First-principles data

1. TiTaCo2 (P4/mmm), (110) surface, 6.0 Å thin film: HSE06 (remark: doubtful: it includes the strain energy of another functional's geometry) surface energy per unit area 2.60 J m-2
2. Pd3In2Sb (Cmcm): optB86b-vdW (remark: doubtful: it includes the strain energy of another functional's geometry) ΔE_f -0.44 eV atom⁻¹
3. Hf5Si4 (P-31m), neutral O interstitial defect (O_i), supercell size: 54 atoms: HSE06 DOS within ~0.4 eV of E_F 0.336 states/eV per atom
4. PdAu4Ag3 (I4/mmm), (100) surface, 4.0 Å thin film: HSE06 (remark: doubtful) work function Φ 4.79 eV
5. Lu2O3 (R-3c), (0001) surface, 9.8 Å thin film: HSE06 surface energy per unit area 1.65 J m-2
6. PtCu3 (Fmmm): PBEsol+SOC DOS within ~0.4 eV of E_F 0.435 states/eV per atom
7. InLaGa (P-62m): r2SCAN crystallographic density D_x 6.932 g/cc, mean nearest-neighbor separation 2.970 angstrom, a-axis lattice constant 7.653 angstrom, cell parameter along the c axis 4.582 angstrom, avg. distance from La to its 11 NNs 3.389 angstrom
8. SrRuSb2 (P4/nmm), (100) surface, 4.4 Å thin film: r2SCAN mean nearest-neighbor separation 2.749 angstrom, distance between the top and bottom atomic planes of the slab 3.837 angstrom, smallest interatomic separation 2.497 angstrom
9. Mg5Rh6Cu (C2/m): r2SCAN+rVV10 DOS within ~0.4 eV of E_F 0.799 states/eV per atom
10. ordered Ta0.5Nb0.5P (Pc): HSE06 calculated gap between the highest occupied and lowest unoccupied levels 0.044 eV
11. Hf4TaSSe9 (P1), neutral Ta-on-Hf antisite defect (TaHf) (site 3 of 4), 30-atom supercell, elemental reference states: PET-OMAD-S (machine-learned potential) (remark: doubtful: it includes the strain energy of another functional's geometry) E_form 1.80 eV
12. HfZr2Cr2N5 (C2/m), neutral Zr vacancy, 30-atom cell, from the pure elements: r2SCAN E_form 2.42 eV
13. Sc4Ag2CuAl (R-3m), neutral Sc vacancy (VSc) (8-fold site), supercell size: 32 atoms: HSE06 DOS within ~0.4 eV of E_F 0.560 states/eV per atom
14. ZrGe2N4 (Cc): SCAN+rVV10 calculated widest gap in the density of states around E_F 1.814 eV, calculated gap between the highest occupied and lowest unoccupied levels 1.814 eV
15. BaAgF6 (C2/m): r2SCAN ΔE_f -2.23 eV atom⁻¹
16. Cd5HgO6 (C2/m), (010) surface, 5.0 Å film: PBEsol work function Φ 4.60 eV
17. TaWC2 (P-6m2), (11-20) surface, 7.4 Å film: r2SCAN+SOC DOS within ~0.2 eV of E_F 0.501 states/eV per atom
18. Pt3Zn2, (0001) thin film, ≈11-Å-thick layer, film plane {111} in the underlying cubic frame, outermost Pt exchanged for Ir: PBEsol mean nearest-neighbor separation 2.577 angstrom, thickness excluding van der Waals radii 8.168 angstrom, nearest-neighbour distance from a substitution site to the rest of the slab 2.557 angstrom
19. MoNiAu2 (P4mm), (110) surface, 7.8 Å thin film: HSE12 DOS within ~0.2 eV of E_F 0.325 states/eV per atom
20. SrSiO3 (P-1), Lu substituting for Sr (LuSr) (site 3 of 3), substituted fraction x = 1/6: DD-PBE0 calculated widest gap in the density of states around E_F 5.304 eV, calculated gap between the highest occupied and lowest unoccupied levels 1.768 eV, net magnetic moment of the simulation cell (spin only) 1 μB, highest spin magnetic moment among all atomic sites 0.110 μB
21. Sc3Rh (Pnma), (010) surface, 8.4 Å thin film: r2SCAN mean nearest-neighbor separation 2.588 angstrom, distance between the top and bottom atomic planes of the slab 7.208 angstrom, smallest interatomic separation 2.531 angstrom
22. LiO2 (Pbca), (001) surface, 7.4 Å film: PBEsol surface energy per unit area 0.33 J m-2
23. Ta5Sb4 (I4/m), neutral Ta vacancy (VTa) (12-fold site), supercell size: 27 atoms, chemical potential limit: Sb-rich: PET-MAD-S 1.6 (machine-learned potential) E_form 2.74 eV
24. Zr2Co2Ni (Immm): r2SCAN a-axis lattice constant 3.958 angstrom, lattice constant b 5.034 angstrom, cell parameter along the c axis 7.483 angstrom, crystallographic density D_x 7.997 g/cc, mean nearest-neighbor separation 2.422 angstrom, avg. distance from Ni to its 4 NNs 2.415 angstrom
25. La4AuAg2Ga (R-3m): PBEsol lowest ω_opt(Γ) (< 0 if imaginary) 41.10 cm⁻¹
26. SrPd3Au2 (P6/mmm), neutral Sr vacancy (VSr), supercell size: 36 atoms: HSE06 DOS within ~0.4 eV of E_F 0.394 states/eV per atom
27. Ba4SbTe2Cl (I4/mmm), (100) surface, 6.9 Å thin film: r2SCAN+D3(BJ)-ATM conduction band minimum below the vacuum level 2.18 eV
28. MgO3 (Aea2): HSE06 a-axis lattice constant 5.368 angstrom, lattice constant b 5.501 angstrom, cell parameter along the c axis 5.076 angstrom, crystallographic density D_x 3.204 g/cc, mean nearest-neighbor separation 1.597 angstrom, avg. distance from Mg to its 12 NNs 2.432 angstrom
29. Mg2Cd3HgS6 (Cm), As substituting for S (AsS) (next to 3 Cd and 1 Mg), substituted fraction x = 1/18: DSH (remark: doubtful) calculated widest gap in the density of states around E_F 1.042 eV, calculated gap between the highest occupied and lowest unoccupied levels 1.042 eV
30. antifluorite Mg2C, (110) surface, 7.7 Å thin film: PBEsol conduction band minimum below the vacuum level 3.67 eV
31. FeCoGe4 (Cmmm): r2SCAN magnetic moment 0.17 μB per atom
32. Pt3NiCuAl3 (R3), Li substituting for Ni (LiNi), substituted fraction x = 1/4: HSE06 DOS within ~0.4 eV of E_F 0.333 states/eV per atom